Calculated properties

Crystal	Case	Functional	Remark	Result
clean Si(001)-2×1	band of the twist of SiH2 bonded to C and Ge (mixed with the rock of CH3 bonded to Si; one mode per cell) at the reacting site after the step SiH3CH3(g) → SiH2CH3* + H* (at neighbouring atoms of two dimers in one row (bare Si and bare Ge)), 2.4 nm² cell	r²SCAN+rVV10	not checked against measurements; the product may have lower forms	infrared intensity per cell for polarization perpendicular to the surface 0.0 km/mol
splitting of Zn(OH)(H$_{2}$O)$_{2}$-OZn(OH)(H$_{2}$O)$_{2}$ at the Zn-O linkage by aqueous H$_{2}$SO$_{4}$ etchant (cluster model for IGZO, ITO and other In, Ga, Zn or Sn oxides)	microsolvated by 3 additional H2O, c(preassociated etchant) = 1 mol/L, entering ligand first adds to the metal center	ωB97M-V/C-PCM//B3LYP-D4	this method missed its lab check; the metal has fewer neighbors than in many solids, so may react far more easily than its film; the metal may hold too few waters; ωB97M-V's barriers on metals are below measured ones; forms with a further bridge, which can be much lower, were left out	log10 of the Eyring rate constant per bond (s⁻¹) at 25 °C and 1 M preassociated etchant 7.0
substrate-free Hf$_{0.5}$Zr$_{0.5}$O$_{2}$ film with a thickness of 8 cation layers, cut parallel to the (110) plane of the polar Pca21 crystal	polar c axis, alternating Hf and Zr planes, 1 O adsorbed as peroxide on each surface per 37 Å² cell	r²SCAN+rVV10	not checked against measurements; rough	ΔE(S→T) 3.3 eV
amorphous In-Zn oxide (In:Zn = 2:1)	O atom (bonded to 3 In and 1 Zn; to 4 In without the defect; 2.74 Å from the defect) at an O vacancy holding one H (charge -1; as H on metal; the missing O was bonded to 2 In and 1 Zn; nearest metals In at 1.4 Å, In at 2.0 Å, Zn at 3.1 Å, Zn at 3.2 Å and In at 3.7 Å)	r²SCAN	such values missed their lab check; a learned potential made the glass; metals trap two of the electrons, and in HSE06 such forms are almost never as stable as charge +1; includes a lasting rearrangement of the glass; the sign means little, as η is near 1	NQCC C_Q for ¹⁷O -1.60 MHz; EFG asymmetry parameter η 0.98
clean AlSb(110) surface	reaction Ga(C2H5)3(g) → Ga(C2H5)2* + C2H5* (dissociative adsorption; Ga(C2H5)2 goes to the Sb atom and C2H5 to the Al atom) at two bonded surface atoms (bare Al and bare Sb), 1.61 nm² simulation cell	RPBE//r²SCAN+rVV10	r2SCAN+rVV10 missed its lab check on barriers	activation energy from the adsorbed state -0.04 eV; ΔE‡ measured from the infinitely separated reactants 0.20 eV; reverse barrier 0.66 eV; energetic span of the reaction path (largest rise from any state to a later one) 0.24 eV
dissociation of adsorbed Al(acac)(CH$_{3}$)$_{2}$ into adsorbed Al(acac)(CH$_{3}$) and CH$_{3}$ on Ru(10$\bar{1}$1)	acac: acetylacetonate	RPBE//rev-vdW-DF2	this method puts whole depositions too far uphill	surface reaction energy ΔE, each adsorbate in its own cell -0.65 eV
amorphous SiO2 with 1.4 free OH per nm²	etch step (*O)SiF3 + HF(g) + HF(g) → *OH + HF(g) + SiF4(g) (HF breaking the last Si-O back bond, with a second HF as the proton's relay; once the site has reacted with 2 HF), at the Si that starts bonded to F at 1.56, F at 1.57, F at 1.58 and O at 1.59 Å, whose 1.59 Å bond breaks, 1.45 nm² cell	HSE06-D3(BJ)//r²SCAN+rVV10	r2SCAN+rVV10 missed its lab check on barriers; a higher saddle may lie on the way; one patch of a glass that a learned potential made; one site of one small amorphous model; the surface is metastable, as it has a lower form	activation energy from the adsorbed state 1.15 eV; transition-state energy minus the sum of the isolated reactant energies 0.02 eV; energy barrier for the back reaction from the adsorbed product complex 0.78 eV; max(E$_{later}$ − E$_{earlier}$) over all pairs of states on the reaction pathway, desorption included 1.24 eV
gaseous Ti(MeCp)I3	name: triiodo(methylcyclopentadienyl)titanium	G0W0@ωB97X-D3(BJ)//ωB97X-D3(BJ)	not checked against measurements	negative of the energy of occupied level 19 relative to vacuum, counted from the highest, degenerate levels grouped 20.4 eV; negative of the energy of occupied level 20 relative to vacuum, counted from the highest, degenerate levels grouped 22.2 eV; negative of the energy of occupied level 21 relative to vacuum, counted from the highest, degenerate levels grouped 23.5 eV; negative of the energy of occupied level 22 relative to vacuum, counted from the highest, degenerate levels grouped 24.7 eV; negative of the energy of occupied level 23 relative to vacuum, counted from the highest, degenerate levels grouped 28.1 eV
β-Ga$_{2}$O$_{3}$, clean (010) surface	ordered monolayer of the carboxylic acid C9H18O2 (R-COOH → RCOO* + H*, R = octyl, H* on a surface anion), 3-molecule cell, 4.37 molecules/nm²	rev-vdW-DF2	not checked against measurements; the uncoated surface has a lower, rebuilt form	reaction energy per molecule relative to the uncoated surface and gas-phase molecules (negative = favorable) -2.92 eV; SAM formation energy per area vs the unfunctionalized surface and gas-phase precursor (favorable when negative) -12.7 eV/nm²
O$_{2}$/Ir(100)	-	optB88-vdW//rev-vdW-DF2	the same calculation in rev-vdW-DF2 missed its lab check on binding energies	Gibbs free energy change on adsorption (harmonic) at 200 °C and 10 Pa -0.79 eV; Gibbs free energy change on adsorption (harmonic) at 300 °C and 10 Pa -0.54 eV; Gibbs free energy change on adsorption (harmonic) at 400 °C and 10 Pa -0.29 eV
antipolar orthorhombic (Pbca) Hf$_{0.5}$Zr$_{0.5}$O$_{2}$ doped with 6.25 cat.% Ba, charge-compensated by oxygen vacancies on 3.12% of the O sites	on a (111) polar-phase template at +2% epitaxial strain, in its own energetically favored orientation, one Hf$_{15}$Zr$_{15}$Ba$_{2}$O$_{62}$ quasirandom configuration	HSE06 on r²SCAN+rVV10 geometries	not checked against measurements; the polar phase is strongly distorted	total energy relative to the ferroelectric orthorhombic (Pca2_1) film -5.9 meV per formula unit
amorphous In-Ga-Zn-O (In:Ga:Zn = 3:2:1)	O atom (bonded to 2 In and 1 Ga at 1.84 to 2.11 Å), undefected host, quenched structure no. 6	LAK on r²SCAN geometries	such values missed their lab check; a learned potential made the glass	NQCC C_Q for ¹⁷O 5.48 MHz